compound	space group	system	experiment	theory	remark	surface energy per unit area [J/m2]
Ti3GaTl9O12	P1, no. 1	(001) face	-	DFT (r2SCAN)	-	0.2
NiTaB2	I41/amd, no. 141	(116) face	-	DFT (r2SCAN)	-	2.6
MgSe	Cmcm, no. 63	(130) face	-	DFT (r2SCAN)	-	0.4
Ru2SmSi2	Pnma, no. 62	(101) face	-	DFT (r2SCAN)	-	1.9
KBe6I13	R-3	(11-20) surface	-	r2SCAN+rVV10	-	0.2
SnHfOs2	Fm-3m, no. 225	(311) face	-	r2SCAN+rVV10	-	2.9
W3TeS5	P31m	(10-13) surface	-	DFT (r2SCAN)	may be polar	0.9
Nb2Ba7O12	R32, no. 155	(11-23) face	-	DFT (r2SCAN)	may be polar	0.7
NiCoB2	Amm2, no. 38	(001) face	-	DFT (r2SCAN)	-	2.3
Ba2Nb5O9	P4/mmm	(100) surface	-	DFT (r2SCAN)	-	1.3
AuNa3O2	Ibam, no. 72	(112) face	-	DFT (r2SCAN)	-	0.5
Co2VAl	Fm-3m	(111) surface	-	DFT (r2SCAN)	-	3.1
IrRhP	Pnma, no. 62	(001) face	-	DFT (r2SCAN)	-	1.6
Zr2LiN3	Immm, no. 71	(101) face	-	DFT (r2SCAN)	-	1.4
In2Ag3Sc	P-62m, no. 189	(11-21) face	-	DFT (r2SCAN)	-	0.7
alpha-Ti	P63/mmc	(10-12) surface	Ti (P63/mmc): mean surface energy 1.7 J/m²	DFT (r2SCAN)	-	2.2